Simulation summary

compound	space group	case	functional	remark	result
Ga3SbN3As	P3m1	-	r2SCAN-L	-	density of states within about 0.2 eV of the Fermi level 0.248 states/eV per atom
ZrTiW2N2	Amm2	-	r²SCAN	-	density of states within about 0.2 eV of the Fermi level 0.639 states/eV per atom; Drude plasma energy (mean over directions) 4.202 eV; resistivity times mean free path, ρλ (mean over directions) 11.31 10⁻¹⁶ Ω m²
PtPdCuSn	I-4m2	-	rev-vdW-DF2	-	density of states within about 0.2 eV of the Fermi level 0.345 states/eV per atom; mean Fermi velocity 7.716 10⁵ m/s
V2NiSi2	P4/mbm	on the lattice of Ti2NiSi2	WC	-	density of states within about 0.2 eV of the Fermi level 0.977 states/eV per atom
CoPtCu	P4/nmm	-	LDA	-	density of states within about 0.2 eV of the Fermi level 0.784 states/eV per atom; spin polarisation near the Fermi level -45.45 %; largest spin moment on one atom 1.754 μB
γ-In2S3	P-3m1	on the lattice of Y2S3	r²SCAN	doubtful	density of states within about 0.2 eV of the Fermi level 0.139 states/eV per atom
NbCuNi6	Cmmm	-1% biaxial strain in the (001) plane	vdW-DF2	-	density of states within about 0.2 eV of the Fermi level 0.954 states/eV per atom
Hf2WTiSi4	Pmm2	-	HSE12	-	density of states within about 0.2 eV of the Fermi level 0.347 states/eV per atom